DFT results

Task: estimate the r2SCAN result for Ba2CaCu2 [#127] (remark: metallic, and in good metals electrons carry most of the heat).
Answer: Pugh ratio (K/G) 2.02, longitudinal wave velocity 2.84 km s⁻¹, S-wave velocity VS 1.55 km s⁻¹, average speed of sound 1.73 km s⁻¹, ΘD 159 K and minimum phonon thermal conductivity 0.32 W/(m K)